F⁻ attack on a Si(OSiH<sub>3</sub>)(OH)F-OSiH<sub>3</sub> cluster representing SiO<sub>2</sub> with Si–O bond rupture in aqueous medium, 3 added explicit waters, c(etchant) = 1 mol/L, along the associative path / ωB97M-V/SMD//B3LYP-D4 (remark: this method missed its lab check) / ΔE‡_elec(gas) contribution to ΔG‡ (25 °C) 47.4 kJ/mol / continuum solvation contribution to the Gibbs energy of activation at 25 °C 22.2 kJ/mol / ZPE correction to the activation free energy at 25 °C -4.5 kJ/mol / thermal contribution to the activation enthalpy (excluding zero-point energy) at 25 °C -2.9 kJ/mol / entropy correction (-TΔS) to the Gibbs activation energy at 25 °C 7.3 kJ/mol
Si-Si bond cleavage in Si(SiH<sub>3</sub>)<sub>2</sub>(OH)-SiH<sub>3</sub> (a cluster model of silicon) by HF<sub>2</sub>⁻ in aqueous solution, no further explicit waters, etchant at 1 mol/L, associative path / ωB97M-V/SMD//B3LYP-D4 (remark: this method missed its lab check; with so few waters the separated reactants lie too high, so the etchant seems too reactive) / ΔE‡_elec(gas) contribution to ΔG‡ (25 °C) -105.2 kJ/mol / continuum solvation contribution to the Gibbs energy of activation at 25 °C 127.3 kJ/mol / ZPE correction to the activation free energy at 25 °C 1.8 kJ/mol / thermal contribution to the activation enthalpy (excluding zero-point energy) at 25 °C 1.4 kJ/mol / entropy correction (-TΔS) to the Gibbs activation energy at 25 °C 34.9 kJ/mol
the aqueous cleavage of the Si-O bond of Si(OSiH3)2(CH3)-OSiH3 (a cluster model of a low-k organosilicate) by HF with HCl, 3 further explicit waters, etchant at 1 mol/L, its parts already together, associative path / ωB97M-V/SMD//B3LYP-D4 (remark: this method missed its lab check) / ΔE‡_elec(gas) contribution to ΔG‡ (25 °C) -3.8 kJ/mol / continuum solvation contribution to the Gibbs energy of activation at 25 °C 8.9 kJ/mol / ZPE correction to the activation free energy at 25 °C 12.0 kJ/mol / thermal contribution to the activation enthalpy (excluding zero-point energy) at 25 °C -1.3 kJ/mol / entropy correction (-TΔS) to the Gibbs activation energy at 25 °C 59.5 kJ/mol
Si–H bond cleavage by H2O in the SiH(GeH<sub>3</sub>)F–H cluster model of SiGe in aqueous solution, extra explicit H2O: 3, medium: pure water, mechanism: associative / ωB97M-V/SMD//B3LYP-D4 (remark: this method missed its lab check) / ΔE‡_elec(gas) contribution to ΔG‡ (25 °C) 57.9 kJ/mol / continuum solvation contribution to the Gibbs energy of activation at 25 °C -16.4 kJ/mol / ZPE correction to the activation free energy at 25 °C -6.1 kJ/mol / thermal contribution to the activation enthalpy (excluding zero-point energy) at 25 °C -0.4 kJ/mol / entropy correction (-TΔS) to the Gibbs activation energy at 25 °C 41.1 kJ/mol
the aqueous cleavage of the Ge-Si bond of Ge(SiH3)(OH)2-SiH3 (a cluster model of SiGe) by NH3, 3 further explicit waters, etchant at 1 mol/L, direct path with no adduct / ωB97M-V/SMD//B3LYP-D4 (remark: this method missed its lab check; ωB97M-V's barriers for Ge and SiGe are far above those from measured etch rates) / ΔE‡_elec(gas) contribution to ΔG‡ (25 °C) 113.6 kJ/mol / continuum solvation contribution to the Gibbs energy of activation at 25 °C -25.8 kJ/mol / ZPE correction to the activation free energy at 25 °C -3.0 kJ/mol / thermal contribution to the activation enthalpy (excluding zero-point energy) at 25 °C -3.8 kJ/mol / entropy correction (-TΔS) to the Gibbs activation energy at 25 °C 59.9 kJ/mol
HF-mediated Sc–N bond scission in the ScN model cluster Sc(OH)<sub>2</sub>(H<sub>2</sub>O)-NHSc(OH)<sub>2</sub>(H<sub>2</sub>O) in water, 3 additional explicit water molecules, 1 M etchant, pathway in which the metal first binds the incoming group / ωB97M-V/SMD//B3LYP-D4 (remark: this method missed its lab check; the metal has fewer neighbors than in many solids, so may react far more easily than its film; the metal may hold too few waters; ωB97M-V's barriers on metals are below measured ones; forms with a further bridge, which can be much lower, were left out) / ΔE‡_elec(gas) contribution to ΔG‡ (25 °C) 85.0 kJ/mol / continuum solvation contribution to the Gibbs energy of activation at 25 °C -10.2 kJ/mol / ZPE correction to the activation free energy at 25 °C -5.7 kJ/mol / thermal contribution to the activation enthalpy (excluding zero-point energy) at 25 °C -0.9 kJ/mol / entropy correction (-TΔS) to the Gibbs activation energy at 25 °C -0.3 kJ/mol
aqueous cleavage of the Si-O bond of Si(CH3)(OH)2-OSiH3 (a cluster model of a low-k organosilicate) by water (helped by NH4⁺), 3 added explicit waters, c(etchant) = 1 mol/L, along the associative path / ωB97M-V/SMD//B3LYP-D4 (remark: this method missed its lab check) / ΔE‡_elec(gas) contribution to ΔG‡ (25 °C) 36.4 kJ/mol / continuum solvation contribution to the Gibbs energy of activation at 25 °C 2.0 kJ/mol / ZPE correction to the activation free energy at 25 °C 10.5 kJ/mol / thermal contribution to the activation enthalpy (excluding zero-point energy) at 25 °C -9.9 kJ/mol / entropy correction (-TΔS) to the Gibbs activation energy at 25 °C 74.6 kJ/mol
hydrolytic cleavage of the hafnium–oxygen bond of the HfO<sub>2</sub> model compound Hf(OH)<sub>3</sub>-OHf(OH)<sub>3</sub> by H<sub>3</sub>O⁺ in aqueous acid, no further explicit waters, etchant at 1 mol/L, hydrolysis / ωB97M-V/SMD//B3LYP-D4 (remark: this method missed its lab check; the metal has fewer neighbors than in many solids, so may react far more easily than its film; the metal may hold too few waters; with so few waters the separated reactants lie too high, so the etchant seems too reactive; ωB97M-V's barriers on metals are below measured ones; forms with a further bridge, which can be much lower, were left out) / ΔE‡_elec(gas) contribution to ΔG‡ (25 °C) 106.3 kJ/mol / continuum solvation contribution to the Gibbs energy of activation at 25 °C -36.0 kJ/mol / ZPE correction to the activation free energy at 25 °C -7.2 kJ/mol / thermal contribution to the activation enthalpy (excluding zero-point energy) at 25 °C -2.9 kJ/mol / entropy correction (-TΔS) to the Gibbs activation energy at 25 °C 6.8 kJ/mol
aqueous cleavage of the Ge-Ge bond of GeH2(GeH3)-GeH3 (a cluster model of germanium) by F⁻ with NH4⁺, direct mechanism with no adduct intermediate, 3 additional explicit waters, preformed etchant complex at 1 mol/L / ωB97M-V/SMD//B3LYP-D4 (remark: this method missed its lab check; ωB97M-V's barriers for Ge and SiGe are far above those from measured etch rates) / ΔE‡_elec(gas) contribution to ΔG‡ (25 °C) 122.9 kJ/mol / continuum solvation contribution to the Gibbs energy of activation at 25 °C -11.5 kJ/mol / ZPE correction to the activation free energy at 25 °C -9.1 kJ/mol / thermal contribution to the activation enthalpy (excluding zero-point energy) at 25 °C 1.3 kJ/mol / entropy correction (-TΔS) to the Gibbs activation energy at 25 °C 50.6 kJ/mol
Ge-N bond-breaking reaction in wet etching of an oxidized germanium nitride surface (modeled as the cluster Ge(OH)<sub>3</sub>-NHGe(OH)<sub>3</sub>) by aqueous HCl, extra explicit H2O: 3, etchant: 1 mol/L, preassociated, mechanism: associative / ωB97M-V/SMD//B3LYP-D4 (remark: this method missed its lab check) / ΔE‡_elec(gas) contribution to ΔG‡ (25 °C) 21.0 kJ/mol / continuum solvation contribution to the Gibbs energy of activation at 25 °C 1.0 kJ/mol / ZPE correction to the activation free energy at 25 °C -2.1 kJ/mol / thermal contribution to the activation enthalpy (excluding zero-point energy) at 25 °C -2.3 kJ/mol / entropy correction (-TΔS) to the Gibbs activation energy at 25 °C 7.8 kJ/mol
aqueous reaction of the HF<sub>2</sub>⁻ ion with Al(OH)<sub>2</sub>(H<sub>2</sub>O)–OSi(OH)<sub>3</sub> (a molecular model of aluminum silicate) to cleave the Al–O linkage, 3 additional explicit water molecules, 1 M etchant, pathway in which the metal first binds the incoming group / ωB97M-V/SMD//B3LYP-D4 (remark: this method missed its lab check; the metal has fewer neighbors than in many solids, so may react far more easily than its film; the metal may hold too few waters; ωB97M-V's barriers on metals are below measured ones; forms with a further bridge, which can be much lower, were left out) / ΔE‡_elec(gas) contribution to ΔG‡ (25 °C) 141.3 kJ/mol / continuum solvation contribution to the Gibbs energy of activation at 25 °C -73.4 kJ/mol / ZPE correction to the activation free energy at 25 °C -11.9 kJ/mol / thermal contribution to the activation enthalpy (excluding zero-point energy) at 25 °C -4.3 kJ/mol / entropy correction (-TΔS) to the Gibbs activation energy at 25 °C 8.0 kJ/mol
wet-etch step in which aqueous H<sub>3</sub>O⁺ cleaves the Si-Si bond of the Si cluster model Si(OH)<sub>3</sub>-SiH<sub>3</sub> by acid hydrolysis, 3 added explicit waters, c(etchant) = 1 mol/L, along the associative path / ωB97M-V/SMD//B3LYP-D4 (remark: this method missed its lab check; probably too high, as the hydronium must stay beside the bond) / ΔE‡_elec(gas) contribution to ΔG‡ (25 °C) 231.8 kJ/mol / continuum solvation contribution to the Gibbs energy of activation at 25 °C -154.3 kJ/mol / ZPE correction to the activation free energy at 25 °C 7.5 kJ/mol / thermal contribution to the activation enthalpy (excluding zero-point energy) at 25 °C -4.7 kJ/mol / entropy correction (-TΔS) to the Gibbs activation energy at 25 °C 59.1 kJ/mol
aqueous cleavage of the Y-O bond of Y(OH)2(H2O)-OSi(OH)3 (a cluster model of a silicate of Y) by acid hydrolysis with H3O⁺, extra explicit H2O: 3, etchant: 1 mol/L, reaction type: hydrolysis / ωB97M-V/SMD//B3LYP-D4 (remark: this method missed its lab check; the metal has fewer neighbors than in many solids, so may react far more easily than its film; the metal may hold too few waters; ωB97M-V's barriers on metals are below measured ones; forms with a further bridge, which can be much lower, were left out) / ΔE‡_elec(gas) contribution to ΔG‡ (25 °C) 62.5 kJ/mol / continuum solvation contribution to the Gibbs energy of activation at 25 °C -24.0 kJ/mol / ZPE correction to the activation free energy at 25 °C -4.3 kJ/mol / thermal contribution to the activation enthalpy (excluding zero-point energy) at 25 °C -3.5 kJ/mol / entropy correction (-TΔS) to the Gibbs activation energy at 25 °C 8.3 kJ/mol
Ge(GeH<sub>3</sub>)<sub>2</sub>(OH)-GeH<sub>3</sub> + HO<sub>2</sub>⁻ reaction (aqueous Ge-Ge oxidation, cluster model of Ge), oxidation in a single elementary step, 1 molar etchant, 3 more waters included explicitly / ωB97M-V/SMD//B3LYP-D4 (remark: this method missed its lab check; ωB97M-V's barriers for Ge and SiGe are far above those from measured etch rates) / ΔE‡_elec(gas) contribution to ΔG‡ (25 °C) -71.6 kJ/mol / continuum solvation contribution to the Gibbs energy of activation at 25 °C 95.2 kJ/mol / ZPE correction to the activation free energy at 25 °C 3.0 kJ/mol / thermal contribution to the activation enthalpy (excluding zero-point energy) at 25 °C 1.6 kJ/mol / entropy correction (-TΔS) to the Gibbs activation energy at 25 °C 52.0 kJ/mol
aqueous etch step in which water breaks the Si-O bond of the Ti-silicate cluster Si(OH)<sub>3</sub>-OTi(OH)<sub>3</sub> with the aid of H<sub>3</sub>PO<sub>4</sub>, 3 added explicit waters, c(etchant) = 1 mol/L, along the associative path / ωB97M-V/SMD//B3LYP-D4 (remark: this method missed its lab check; the metal has fewer neighbors than in many solids, so may react far more easily than its film; the metal may hold too few waters; forms with a further bridge, which can be much lower, were left out) / ΔE‡_elec(gas) contribution to ΔG‡ (25 °C) -57.9 kJ/mol / continuum solvation contribution to the Gibbs energy of activation at 25 °C 61.2 kJ/mol / ZPE correction to the activation free energy at 25 °C 15.5 kJ/mol / thermal contribution to the activation enthalpy (excluding zero-point energy) at 25 °C -8.9 kJ/mol / entropy correction (-TΔS) to the Gibbs activation energy at 25 °C 76.5 kJ/mol
aqueous cleavage of the Si-O bond of Si(OH)3-OAl(OH)3⁻ (a cluster model of a silicate of Al) by OH⁻, 3 added explicit waters, c(etchant) = 1 mol/L, along the associative path / ωB97M-V/SMD//B3LYP-D4 (remark: this method missed its lab check; continuum solvation is poor at so high a charge; the metal has fewer neighbors than in many solids, so may react far more easily than its film; the metal may hold too few waters; forms with a further bridge, which can be much lower, were left out) / ΔE‡_elec(gas) contribution to ΔG‡ (25 °C) 222.5 kJ/mol / continuum solvation contribution to the Gibbs energy of activation at 25 °C -238.3 kJ/mol / ZPE correction to the activation free energy at 25 °C 24.3 kJ/mol / thermal contribution to the activation enthalpy (excluding zero-point energy) at 25 °C -8.1 kJ/mol / entropy correction (-TΔS) to the Gibbs activation energy at 25 °C 74.1 kJ/mol
Si-H cleavage reaction between the F⁻ anion and silicon in aqueous media (cluster model: SiH(SiH<sub>3</sub>)<sub>2</sub>-H), 4 added explicit waters, c(etchant) = 1 mol/L, along the associative path / ωB97M-V/SMD//B3LYP-D4 (remark: this method missed its lab check) / ΔE‡_elec(gas) contribution to ΔG‡ (25 °C) 13.0 kJ/mol / continuum solvation contribution to the Gibbs energy of activation at 25 °C 47.3 kJ/mol / ZPE correction to the activation free energy at 25 °C -0.3 kJ/mol / thermal contribution to the activation enthalpy (excluding zero-point energy) at 25 °C -0.9 kJ/mol / entropy correction (-TΔS) to the Gibbs activation energy at 25 °C 52.9 kJ/mol
aqueous cleavage of the Si-N bond of Si(NHSiH3)2(OH)-NHSiH3 (a cluster model of silicon nitride) by water (helped by NH4⁺), 3 added explicit waters, c(etchant) = 1 mol/L, along the associative path / ωB97M-V/SMD//B3LYP-D4 (remark: this method missed its lab check; ωB97M-V's Si-N barriers are far below those from measured etch rates) / ΔE‡_elec(gas) contribution to ΔG‡ (25 °C) -43.2 kJ/mol / continuum solvation contribution to the Gibbs energy of activation at 25 °C 67.3 kJ/mol / ZPE correction to the activation free energy at 25 °C 6.2 kJ/mol / thermal contribution to the activation enthalpy (excluding zero-point energy) at 25 °C 0.5 kJ/mol / entropy correction (-TΔS) to the Gibbs activation energy at 25 °C 54.1 kJ/mol
aqueous cleavage of the Si-C bond of Si(OH)3-CH2OH (a cluster model of a low-k film, as made or after a plasma) by acid hydrolysis with H3O⁺, dissociative route in 1 M etchant with 3 extra explicit solvent waters / ωB97M-V/SMD//B3LYP-D4 (remark: this method missed its lab check; probably too high, as the hydronium must stay beside the bond) / ΔE‡_elec(gas) contribution to ΔG‡ (25 °C) 84.0 kJ/mol / continuum solvation contribution to the Gibbs energy of activation at 25 °C 41.5 kJ/mol / ZPE correction to the activation free energy at 25 °C 3.2 kJ/mol / thermal contribution to the activation enthalpy (excluding zero-point energy) at 25 °C -5.0 kJ/mol / entropy correction (-TΔS) to the Gibbs activation energy at 25 °C 63.1 kJ/mol
hydrolysis of the Y–O bond in the Y<sub>2</sub>O<sub>3</sub> cluster model Y(OH)<sub>2</sub>(H<sub>2</sub>O)-OY(OH)<sub>2</sub>(H<sub>2</sub>O) by H2O in aqueous solution, +3 explicit H2O, pure H2O, hydrolysis / ωB97M-V/SMD//B3LYP-D4 (remark: this method missed its lab check; rough, as its top isn't a saddle; the metal has fewer neighbors than in many solids, so may react far more easily than its film; the metal may hold too few waters; ωB97M-V's barriers on metals are below measured ones; forms with a further bridge, which can be much lower, were left out) / ΔE‡_elec(gas) contribution to ΔG‡ (25 °C) 17.5 kJ/mol / continuum solvation contribution to the Gibbs energy of activation at 25 °C 21.1 kJ/mol / ZPE correction to the activation free energy at 25 °C 2.2 kJ/mol / thermal contribution to the activation enthalpy (excluding zero-point energy) at 25 °C -0.7 kJ/mol / entropy correction (-TΔS) to the Gibbs activation energy at 25 °C -1.1 kJ/mol
aqueous etch step in which water breaks the Si-O bond of the Sn-silicate cluster Si(OH)<sub>3</sub>-OSn(OH)<sub>3</sub> with the aid of H<sub>3</sub>PO<sub>4</sub>, 3 added explicit waters, c(etchant) = 1 mol/L, along the associative path / ωB97M-V/SMD//B3LYP-D4 (remark: this method missed its lab check; the metal has fewer neighbors than in many solids, so may react far more easily than its film; the metal may hold too few waters; forms with a further bridge, which can be much lower, were left out) / ΔE‡_elec(gas) contribution to ΔG‡ (25 °C) 139.3 kJ/mol / continuum solvation contribution to the Gibbs energy of activation at 25 °C -90.5 kJ/mol / ZPE correction to the activation free energy at 25 °C 6.4 kJ/mol / thermal contribution to the activation enthalpy (excluding zero-point energy) at 25 °C -3.1 kJ/mol / entropy correction (-TΔS) to the Gibbs activation energy at 25 °C 7.2 kJ/mol
aqueous cleavage of the Si-O bond of Si(OH)3-OH by HF with H3PO4, extra explicit H2O: 3, etchant: 1 mol/L, preassociated, mechanism: associative / ωB97M-V/SMD//B3LYP-D4 (remark: this method missed its lab check) / ΔE‡_elec(gas) contribution to ΔG‡ (25 °C) -79.6 kJ/mol / continuum solvation contribution to the Gibbs energy of activation at 25 °C 64.7 kJ/mol / ZPE correction to the activation free energy at 25 °C 14.1 kJ/mol / thermal contribution to the activation enthalpy (excluding zero-point energy) at 25 °C -4.2 kJ/mol / entropy correction (-TΔS) to the Gibbs activation energy at 25 °C 62.2 kJ/mol
the aqueous cleavage of the Si-N bond of Si(NH2)3-NHSi(CH3)3 (a cluster model of SiCN) by acid hydrolysis with H3O⁺, 3 further explicit waters, etchant at 1 mol/L, associative path / ωB97M-V/SMD//B3LYP-D4 (remark: this method missed its lab check; probably overstates the barrier, as another protonated group would leave first; ωB97M-V's Si-N barriers are far below those from measured etch rates) / ΔE‡_elec(gas) contribution to ΔG‡ (25 °C) 40.4 kJ/mol / continuum solvation contribution to the Gibbs energy of activation at 25 °C 22.5 kJ/mol / ZPE correction to the activation free energy at 25 °C -11.1 kJ/mol / thermal contribution to the activation enthalpy (excluding zero-point energy) at 25 °C -3.0 kJ/mol / entropy correction (-TΔS) to the Gibbs activation energy at 25 °C 8.5 kJ/mol
aqueous Si-O scission with HF<sub>2</sub>⁻ as the etching species (SiF<sub>3</sub>-OSiF<sub>3</sub> cluster for SiO<sub>2</sub>), 3 added explicit waters, c(etchant) = 1 mol/L, along the associative path / ωB97M-V/SMD//B3LYP-D4 (remark: this method missed its lab check; rough, as its top isn't a saddle; a lower path may exist) / ΔE‡_elec(gas) contribution to ΔG‡ (25 °C) -22.1 kJ/mol / continuum solvation contribution to the Gibbs energy of activation at 25 °C 18.9 kJ/mol / ZPE correction to the activation free energy at 25 °C 6.1 kJ/mol / thermal contribution to the activation enthalpy (excluding zero-point energy) at 25 °C 1.6 kJ/mol / entropy correction (-TΔS) to the Gibbs activation energy at 25 °C 51.5 kJ/mol